Computed values

amorphous mixed oxide of indium, gallium and zinc in the atomic proportions 2:3:1, O atom (bonded to 1 In, 1 Ga and 1 Zn; 3.41 Å from the defect) at an O vacancy holding two H (charge +2; as one H on metal and a hydroxyl; the missing O was bonded to 1 In and 2 Ga; nearest metals Ga at 1.9 Å, In at 2.1 Å, Ga at 2.5 Å, In at 3.1 Å and Ga at 3.5 Å); r²SCAN (remark: such values missed their lab check; a learned potential made the glass); quadrupole coupling C_Q of ¹⁷O: -5.54 MHz; field-gradient asymmetry η: 0.67
non-crystalline Si4O5N2, reaction Si-N + HBr → Si-Br + H-N of one molecule with one Si-N bond, at one 1.62 Å bond picked for a low transition state, with the attacked Si bonded to 4 N, and the leaving N to 2 Si at an angle of 142° to the bond; transition-state theory on r²SCAN+rVV10 (remark: not checked against measurements; a learned potential made the glass; the highest of 2 saddles; the attacked bond doesn't fully break; no tunnelling or back reaction); log10 of the prefactor in s⁻¹ (including the zero-point term, 900 °C): 11.8
Ge–Si bond cleavage in GeH(OH)2-SiH3 (a cluster model of SiGe) by HF together with H3O⁺ in aqueous solution, 3 further explicit waters, etchant at 1 mol/L, its parts already together, associative path; ωB97M-V/SMD//B3LYP-D4 (remark: this method missed its lab check; the change with temperature is unreliable; ωB97M-V's barriers for Ge and SiGe are far above those from measured etch rates); Gibbs energy barrier at 80 °C (largest rise from the reactants or any minimum reached first, even off the path): 185.9 kJ/mol; log10 of the Eyring rate per bond in s⁻¹ (80 °C, 1 mol/L of preassociated etchant): -14.6
vacuum-separated ZrO2 (101) slab containing 8 cation planes and constructed from the non-centrosymmetric orthorhombic structure (space group Pca2_1), polar axis c, with 1 NH3 taken up on each face per 37 Å² cell; r²SCAN+rVV10 (remark: not checked against measurements; includes the effect of the field from its faces' net charge; the bare film is only metastable; it may have no barrier to the lower form; only metastable); energy change from the bare film (per NH3 taken up, negative if favorable): -1.576 eV
the reaction MoH2Cp2* → MoH2(cyclo[CCHCHCHCH])(Cp)* + H* on Mo(110) precovered with 11.4 H per nm², 1.75 nm² cell; RPBE//rev-vdW-DF2 (remark: an adsorbate's ring lies on the surface, and has nearly left its metal; an adsorbed state may be short-lived; the barrier may be far too high, as the path may not begin at the reactant's lowest pose); activation barrier from the adsorbed reactant: 1.02 eV
hydroxyl-terminated wurtzite ZnO(0001) with bridging OH at a surface density of 5.6 nm⁻², surface Zn atom (bonded to 3 O, and to N of the adsorbate; 1.0 Å below the adsorbate-free surface's top heavy atom) beside intact adsorbed HfCp(NMe2)3, coverage 0.92 per nm²; r²SCAN ΔSCF on r²SCAN+rVV10 geometries (remark: its lab check passed, but had no case like this; the slab has an unscreened polarization field; partly dissociated, with a bond stretched by over 18%; the slab's own field lowers the top's lines by roughly 0.2 eV against the substrate's; a bond of the surface opens; less sure, as electrons probably drifted into a level that the hole pulls down); core-level Zn 2p3/2 binding-energy shift (relative to the substrate's own line): 0.06 eV
O2(ads) → 2 O(ads) on the Ru(10-15) surface with a preadsorbed dmbd coverage of 1.2 nm⁻², 1.69 nm² cell, dmbd: 2,3-dimethylbutadiene; optB88-vdW//rev-vdW-DF2 (remark: not checked against measurements; an adsorbed state may be short-lived; it may split as it lands); reaction energy (each species adsorbed separately): -3.66 eV
amorphous mixed oxide of indium, gallium and zinc in the atomic proportions 3:2:1, In atom (bonded to 5 O; to 6 O without the defect; 2.46 Å from the defect) at an O vacancy holding one H (charge +1; as H on metal; the missing O was bonded to 2 In, 1 Ga and 1 Zn; nearest metals Ga at 1.8 Å, Zn at 2.1 Å, In at 2.2 Å, In at 2.5 Å and In at 3.4 Å); r²SCAN (remark: not checked against measurements; a learned potential made the glass; without the cell's charged background, about 0.2 eV higher per unit of positive charge; with the core hole its sign may differ); initial-state In 1s binding-energy shift (relative to its element's mean in the defect-free film): 0.03 eV; initial-state In 1s binding-energy shift (relative to the same atom without the defect): 0.41 eV
nickel monosilicide (space group #62), O at a vacancy trap on the Ni sublattice; RPBE on rescaled r²SCAN geometries (remark: not checked against measurements); log10 of the vacancies per host atom needed to trap half of the O (100 °C): -27.3; log10 of the vacancies per host atom needed to trap half of the O (400 °C): -15.1; log10 of the vacancies per host atom needed to trap half of the O (800 °C): -9.4
missing oxygen atom near the interface of o-HfO2(100) on a-SiO2, 2.1 Å into the amorphous SiO2 from interface 2, at a site bonded to 2 Si, Fermi level at the VBM of orthorhombic HfO2, against O2 molecules; r²SCAN (remark: one site in one model; not checked against measurements); formation energy (charge +1): 5.37 eV; formation energy (charge 0): 5.27 eV
solid Zr(C6H6NO)2(OtBu)2 (C6H6NO has SMILES [O-]Cc1ccccn1), molecular crystal, space group P21/c, 8 formula units per primitive cell, hypothetical packing copied from the Ti analogue; r²SCAN-D4//rev-vdW-DF2 (remark: the same calculation in rev-vdW-DF2 missed its lab check on differences between like compounds); static sublimation energy (no vibrations): 144.1 kJ/mol; sublimation enthalpy at 298 K (estimated as the static energy minus 2RT): 139.1 kJ/mol; D4 dispersion part of the static sublimation energy: 83.9 kJ/mol
SiH2Cl2* dissociation into SiH2Cl* and Cl* on Si-terminated Mo3Si(110) with 5.9 preadsorbed I atoms per nm², 1.35 nm² cell; r²SCAN+rVV10//rev-vdW-DF2 (remark: the same calculation in rev-vdW-DF2 missed its lab check on clean surfaces' barriers; the saddle has no imaginary mode on a rigid slab; the layer rearranges into a higher form than its reference, and a lower one may exist; DFT didn't follow the whole path; it binds differently on the clean surface); energy of the transition state less that on the clean surface, both relative to the gas: 3.06 eV
amorphous In-Ga oxide (In:Ga = 2:1), O atom (bonded to 3 In and 1 Ga; 3.21 Å from the defect) at an O vacancy (charge 0; the missing O was bonded to 2 In and 1 Ga; nearest metals Ga at 1.5 Å, In at 1.9 Å, In at 2.4 Å, In at 3.2 Å and Ga at 3.3 Å); HSE06 on r²SCAN geometries (remark: such values missed their lab check; a learned potential made the glass); quadrupole coupling C_Q of ¹⁷O: -1.65 MHz
reaction Si2H6* → 2 SiH3* on Si-terminated tetragonal MoSi2(112) precovered with 16.9 F per nm², 1.24 nm² cell; optB88-vdW//rev-vdW-DF2 (remark: not checked against measurements; the surface itself rearranges; the layer rearranges into a higher form than its reference, and a lower one may exist; the layer has a lower arrangement that the search missed; may include a further rebuilding of the surface); reaction energy (each species adsorbed separately): 0.86 eV
non-crystalline InGaZnO4 formed by cooling at 270 kelvin per picosecond, O atom (neighbours Zn at 2.09 Å (which has 4 O), In at 2.11 Å (5 O), In at 2.19 Å (6 O), In at 2.22 Å (5 O); 2.65 Å from the defect) at an O vacancy (charge 0; the missing O was bonded to 2 In and 1 Ga; nearest metals Ga at 1.7 Å, In at 2.0 Å, In at 2.5 Å, Zn at 2.9 Å and In at 3.0 Å); r²SCAN with a full core hole (remark: such values missed their lab check; a learned potential made the glass); shift of the onset of the O K-edge absorption (relative to the same atom without the defect): -0.55 eV; shift of the centroid of the O K-edge absorption (relative to the same atom without the defect): -0.24 eV
ditantalum nitride (space group #162), S_i, most stable site, S taken from S2 gas; r²SCAN+rVV10 on rescaled r²SCAN geometries (remark: not checked against measurements; the lowest interstitial has a host atom off its site, which may take a high barrier to reach; in the undisturbed crystal it would dissolve less, bind to vacancies more strongly and perhaps move faster); solution energy (without zero-point energy): 1.97 eV; solution energy (with zero-point energy from r2SCAN): 2.03 eV
the reaction Rh(acac)(cod)* + O* → Rh(cod)* + CH3C(O)2CHC(CH3)O* on Rh(111) precovered with 5.1 O per nm², 1.57 nm² cell, acac: acetylacetonate, cod: 1,5-cyclooctadiene; rev-vdW-DF2 (remark: this method missed its lab check on clean surfaces' barriers; the barrier may be far too high, as the path may not begin at the reactant's lowest pose; the barrier may be too low, as DFT didn't follow the whole path; DFT didn't follow the whole path); activation barrier from the separately adsorbed reactants: 1.63 eV
α-gallium nitride, v_Ga-F_i complex, net spin 1 μB at charge +1 and 2 μB at charge 0; DD-r²SCAN (remark: the spin is unsure; may be a broken-symmetry spin state; the same atoms are lower as another defect; such values missed their lab check); vertical emission energy if radiative (electron capture at charge +1): 1.72 eV; vertical photoionization energy (electron release from charge 0): 2.96 eV; vertical emission energy if radiative (hole capture at charge 0): 0.73 eV; vertical photoionization energy (hole release from charge +1): 1.98 eV
Al(CH3)* on Ir(100), 1.19 nm² cell; rev-vdW-DF2 (remark: a forced packing, past saturation); work function (10.9 per nm²): 4.86 eV; mean Bader charge per adsorbate (10.9 per nm²): 1.38 e; work function (11.8 per nm²): 4.81 eV; mean Bader charge per adsorbate (11.8 per nm²): 1.40 e; work function (13.4 per nm²): 4.47 eV; mean Bader charge per adsorbate (13.4 per nm²): 1.40 e
Y interstitial in a-ZrO2, charge +3, mean over cells; r²SCAN+rVV10 on r²SCAN geometries (remark: not checked against measurements; a learned potential made the glass; a lower path may be missing); barrier to migrate 10 Å from its lowest site: 4.64 eV
silanol-terminated SiO2 (α-cristobalite, (101) face) with 4.9 single ≡Si–OH sites per nm², P atom (in a molecule with no bond to the surface; bonded to 3 C) of intact adsorbed PEt3, coverage 0.61 per nm²; r²SCAN ΔSCF on r²SCAN+rVV10 geometries (remark: its lab check passed, but had no case like this); core-level P 2p3/2 binding energy (from the vacuum level of the adsorbate-free surface, calibrated to one measured line): 135.60 eV
bilayer of BiTeI (Te-Bi-I from the bottom) in AbC AbC stacking, sites lettered from the bottom, anions in capitals; rev-vdW-DF2 (remark: not checked against measurements); valence band maximum relative to the vacuum above: -6.069 eV; conduction band minimum relative to the vacuum above: -4.891 eV
monoclinic HfO2 (space group P21/c), Re on Hf's site, charge +3, atom: O with 1 Re at 1.84 Å and 2 Hf at 2.26 to 2.31 Å, 1.8 Å from the defect; r²SCAN; Bader charge of O (ground state): -1.03 e; change in the Bader charge of O (from the perfect crystal): 0.26 e
platinum dialuminide (space group #225), Ni solute, rich limits set by the pure elements or spontaneous vacancies, ignoring other compounds; PBEsol on r²SCAN geometries (remark: the same calculation in r2SCAN missed its lab check); equilibrium activation energy of diffusion by Al vacancies, from its most stable site (Pt-rich): 2.11 eV; equilibrium activation energy of diffusion by Al vacancies, from its most stable site (Al-rich): 6.08 eV